Computed values

With scalar-relativistic r2SCAN, we obtain for a free pair of neutral nickel and rhenium atoms (lowest state found, repulsive part of V(R), classical collision of moving Re with stationary Ni, lab-frame projectile energy) (remark: not checked against measurements) a nuclear stopping cross section (at 417 eV) of 613 eV Å², a nuclear stopping cross section (at 1252 eV) of 1220 eV Å², a nuclear stopping cross section (at 4173 eV) of 2390 eV Å² and a nuclear stopping cross section (at 12518 eV) of 4050 eV Å². With scalar-relativistic r2SCAN, we obtain for an isolated pair of neutral Sr and Tc atoms (lowest electronic state found, classical scattering by the repulsive part of the potential, Tc striking Sr at rest, by laboratory energy) (remark: not checked against measurements) a nuclear stopping cross section (at 212 eV) of 492 eV Å², a nuclear stopping cross section (at 635 eV) of 960 eV Å², a nuclear stopping cross section (at 2117 eV) of 1780 eV Å² and a nuclear stopping cross section (at 6352 eV) of 2770 eV Å². Calculations on a free pair of neutral boron and vanadium atoms (lowest state found, repulsive part of V(R), classical collision of moving B with stationary V, lab-frame projectile energy) with scalar-relativistic r2SCAN (remark: not checked against measurements) yield a nuclear stopping cross section (at 121 eV) of 63.0 eV Å², a nuclear stopping cross section (at 364 eV) of 106 eV Å², a nuclear stopping cross section (at 1212 eV) of 148 eV Å² and a nuclear stopping cross section (at 3637 eV) of 174 eV Å². Calculations on a free pair of neutral boron and sodium atoms (lowest state found, repulsive part of V(R), classical collision of moving Na with stationary B, lab-frame projectile energy) with scalar-relativistic r2SCAN (remark: not checked against measurements) yield a nuclear stopping cross section (at 313 eV) of 194 eV Å², a nuclear stopping cross section (at 938 eV) of 294 eV Å², a nuclear stopping cross section (at 3127 eV) of 371 eV Å² and a nuclear stopping cross section (at 9380 eV) of 358 eV Å². With scalar-relativistic r2SCAN, we obtain for a free pair of neutral argon and iron atoms (lowest state found, repulsive part of V(R), classical collision of moving Ar with stationary Fe, lab-frame projectile energy) (remark: not checked against measurements) a nuclear stopping cross section (at 172 eV) of 259 eV Å², a nuclear stopping cross section (at 515 eV) of 452 eV Å², a nuclear stopping cross section (at 1715 eV) of 792 eV Å² and a nuclear stopping cross section (at 5146 eV) of 1120 eV Å². With scalar-relativistic r2SCAN, we obtain for a free pair of neutral iron and nickel atoms (lowest state found, repulsive part of V(R), classical collision of moving Fe with stationary Ni, lab-frame projectile energy) (remark: not checked against measurements) a nuclear stopping cross section (at 195 eV) of 301 eV Å², a nuclear stopping cross section (at 585 eV) of 563 eV Å², a nuclear stopping cross section (at 1951 eV) of 1020 eV Å² and a nuclear stopping cross section (at 5854 eV) of 1630 eV Å². Calculations on a free pair of neutral scandium and gold atoms (lowest state found, repulsive part of V(R), classical collision of moving Sc with stationary Au, lab-frame projectile energy) with scalar-relativistic r2SCAN (remark: not checked against measurements) yield a nuclear stopping cross section (at 123 eV) of 161 eV Å², a nuclear stopping cross section (at 368 eV) of 308 eV Å², a nuclear stopping cross section (at 1228 eV) of 578 eV Å² and a nuclear stopping cross section (at 3685 eV) of 924 eV Å². With scalar-relativistic r2SCAN, we obtain for a free pair of neutral boron and xenon atoms (lowest state found, repulsive part of V(R), classical collision of moving B with stationary Xe, lab-frame projectile energy) (remark: not checked against measurements) a nuclear stopping cross section (at 108 eV) of 47.1 eV Å², a nuclear stopping cross section (at 325 eV) of 74.8 eV Å², a nuclear stopping cross section (at 1082 eV) of 112 eV Å² and a nuclear stopping cross section (at 3247 eV) of 140 eV Å². Calculations on a free pair of neutral chromium and yttrium atoms (lowest state found, repulsive part of V(R), classical collision of moving Cr with stationary Y, lab-frame projectile energy) with scalar-relativistic r2SCAN (remark: not checked against measurements) yield a nuclear stopping cross section (at 158 eV) of 278 eV Å², a nuclear stopping cross section (at 475 eV) of 529 eV Å², a nuclear stopping cross section (at 1585 eV) of 974 eV Å² and a nuclear stopping cross section (at 4755 eV) of 1470 eV Å². With scalar-relativistic r2SCAN, we obtain for a free pair of neutral fluorine and thallium atoms (lowest state found, repulsive part of V(R), classical collision of moving F with stationary Tl, lab-frame projectile energy) (remark: not checked against measurements) a nuclear stopping cross section (at 109 eV) of 58.9 eV Å², a nuclear stopping cross section (at 328 eV) of 107 eV Å², a nuclear stopping cross section (at 1093 eV) of 184 eV Å² and a nuclear stopping cross section (at 3279 eV) of 269 eV Å². With scalar-relativistic r2SCAN, we obtain for an isolated pair of neutral Be and In atoms (lowest electronic state found, classical scattering by the repulsive part of the potential, Be striking In at rest, by laboratory energy) (remark: not checked against measurements) a nuclear stopping cross section (at 108 eV) of 35.2 eV Å², a nuclear stopping cross section (at 324 eV) of 58.1 eV Å², a nuclear stopping cross section (at 1078 eV) of 84.3 eV Å² and a nuclear stopping cross section (at 3235 eV) of 105 eV Å². With scalar-relativistic r2SCAN, we obtain for a free pair of neutral sodium and scandium atoms (lowest state found, repulsive part of V(R), classical collision of moving Sc with stationary Na, lab-frame projectile energy) (remark: not checked against measurements) a nuclear stopping cross section (at 296 eV) of 385 eV Å², a nuclear stopping cross section (at 887 eV) of 593 eV Å², a nuclear stopping cross section (at 2955 eV) of 912 eV Å² and a nuclear stopping cross section (at 8866 eV) of 1160 eV Å².